Within DD-PBE0 on HSE06 geometries, a defect pair of a Ga vacancy and the H interstitial in gallium nitride (charge +1, spin 3/2, about Cs symmetry, nucleus: Ga with 4 N at 1.93 to 1.95 Å, 1.94 Å from the atom with the most spin, mean of 2 alike) (remark: a state with opposed spins is lower; the ground state is unsure; the isotropic part lacks core polarization) is found to have a Fermi contact term for ⁶⁹Ga of -32.6 MHz and a ⁶⁹Ga anisotropic hyperfine parameter b (A∥ = a + 2b) of -0.40 MHz.